Computed values

According to LDA, YIrCoO6 (P312) (remark: not the ground state) has a net magnetic moment of 0.3 μB/atom.